First-principles data

Crystal; Symmetry; System; Method; Result
SnGe3; P3m1; P substituting for Ge (next to 1 Ge and 3 Sn), 1 in 27; PBEsol; substitution energy E_sub 0.07 eV
GaIn3Te4; P3m1; neutral O interstitial, 32-atom simulation cell, with respect to the elemental phases; PBE+D3(BJ); formation enthalpy -1.14 eV
Al2NiCo; P2/m; -; r2SCAN; "electronic DOS in a window of about ±0.4 eV centered on the Fermi energy 0.539 states/eV per atom; spin polarisation near the Fermi level -32.40 %; largest local spin magnetic moment μ_spin 1.068 μ_B"
CdZn2MgO4; Pm; -; PBEsol; bulk elastic modulus 126 GPa